First-principles data

We ran PBE0-D3(BJ)//ωB97X-D3(BJ) on the gas-phase dissociative electron attachment e⁻ + In(O)Me → InMe⁻ + O (remark: not checked against measurements) and found that its thermodynamic energy threshold E_thr at 0 K is 3.07 eV.
When the gas-phase dissociative ionization e⁻ + cyclopentanone → C5H7O (SMILES O=C1[CH]CCC1) + H⁺ + 2 e⁻ is calculated with r²SCAN-D4//ωB97X-D3(BJ), the thermodynamic energy threshold E_thr at 0 K is 17.22 eV.
We ran r²SCAN-D4//ωB97X-D3(BJ) on the gas-phase ion-pair formation e⁻ + HfCp(OH)3 → HfCp(OH)2⁺ + OH⁻ + e⁻ (remark: not checked against measurements) and found that its thermodynamic energy threshold E_thr at 0 K is 9.58 eV.
When the gas-phase dissociative ionization e⁻ + HfO(OH)2 → Hf(OH)2 + O⁺ + 2 e⁻ is calculated with ωB97M-V//ωB97X-D3(BJ) (remark: not checked against measurements), the thermodynamic energy threshold E_thr at 0 K is 20.57 eV.
We ran CCSD(T)//ωB97X-D3(BJ) on the loss of I⁻ from BaI₂ on gas-phase electron attachment to leave neutral BaI (remark: not checked against measurements) and found that its thermodynamic energy threshold E_thr at 0 K is 0.78 eV.
We ran r²SCAN-D4//ωB97X-D3(BJ) on the gas-phase dissociative ionization e⁻ + Rh(allyl)2 → Rh(allyl) + allyl⁺ + 2 e⁻ (remark: not checked against measurements) and found that its thermodynamic energy threshold E_thr at 0 K is 10.94 eV.
When the gas-phase dissociative electron attachment e⁻ + GaCl2(NEt2) → GaCl(NEt2)⁻ + Cl is calculated with ωB97M-V//ωB97X-D3(BJ) (remark: not checked against measurements), the thermodynamic energy threshold E_thr at 0 K is 1.95 eV.
When the gas-phase dissociative ionization e⁻ + WOCl4(NCMe) → WOCl3(NCMe) + Cl⁺ + 2 e⁻ (NCMe: acetonitrile) is calculated with ωB97M-V//ωB97X-D3(BJ) (remark: not checked against measurements), the thermodynamic energy threshold E_thr at 0 K is 15.36 eV.